Calculated properties

Li2SnTe3 in Cc, #9 by HSE06 => calculated Eg 1.78 eV
TaVPt2Se8 in P-1, #2 by HISS => magnetic moment per atom 0.17 μ_B/atom
InSbSeTe2 in R-3m, R-3m order with 0% unlike pairs by rev-vdW-DF2 => energy difference ΔE with respect to the R-3m arrangement having 33% dissimilar-atom pairs 1.469 meV atom⁻¹
Sn2GeSi5 in Amm2 by PET-MAD-S 1.6 (machine-learned potential) => G_VRH 39.59 GPa, E_Hill 99.95 GPa, ν_VRH 0.262, Vickers hardness HV from an empirical formula 5.978 GPa, longitudinal wave speed cL in a polycrystal 5.604 km s⁻¹, transverse elastic wave velocity in the polycrystal 3.180 km s⁻¹
Mg2AsN3 in Cmc21 by rSCAN => calculated Eg (direct) 3.489 eV
orthorhombic CaZrO3 in Pnma, +1.6% uniaxial strain along [010], other dimensions held by PBEsol => onset of the high-absorption region (α ≥ 10/μm) 4.354 eV, reflectivity R(λ = 589 nm) 15.06 %, refractive index n (λ = 589 nm) 2.268, absorption index k at 589 nm 0.000, refractive index n (λ = 193 nm) 2.017, absorption index k at 193 nm 1.482; vs measured: unstrained CaZrO3 (orthorhombic perovskite, Pnma): refractive index 2.06 (at 589 nm, greatest principal value)
PtCo3Pd in Imm2, #44, on the lattice of FeCo3Pd by HSE06 => magnetic moment per atom 1.36 μ_B/atom
CuInSbSe4 in Imma, #74 by PBEsol => θD^el 209.5 K
Ba2IrCuO6 in I4/m, #87, +3% biaxial strain in the (100) plane by PBEsol => lattice parameter c 8.941 angstrom, mass density 7.661 g/cm3, mean nearest-neighbor separation 2.103 angstrom, shortest Ba–X distance (X in the first shell) 2.703 angstrom, longest center-to-vertex distance in the Ba coordination polyhedron 3.164 angstrom, lattice strain perpendicular to the (100) planes -2.183 %
ordered AlAs0.75Sb0.25 in P-4m2, #115 by PET-OMAD-S (machine-learned potential) => V/N 24.4 Å³/atom
Fe3Ir8 in C2/m, #12, +1.12% shear strain between [001] and [010] by r²SCAN (remark: doubtful) => ΔE vs. the undeformed cell 1.052 meV atom⁻¹, shear stress 2.195 GPa
HfTa2SiC4 in P3m1, #156 by HISS => C33 291.1 GPa, C44 62.59 GPa, ν_VRH 0.334, longitudinal wave speed cL in a polycrystal 5.652 km s⁻¹, transverse elastic wave velocity in the polycrystal 2.825 km s⁻¹, θD^el 397.7 K
Mn2PtIn3 in P4/mmm, #123 by LAK => magnetic moment per atom 1.20 μ_B/atom
Ga2AsBi in I-42d, #122 by HSE06 => V/N 27.1 Å³/atom
Fe3GaN in Cmcm, #63 by HSE06 (remark: doubtful) => V/N 12.3 Å³/atom
ordered Mg1.5Hg0.5Au in P4/mmm, #123 by LAK (remark: doubtful: it includes the strain energy of another functional's geometry) => formation energy per atom -0.31 eV/atom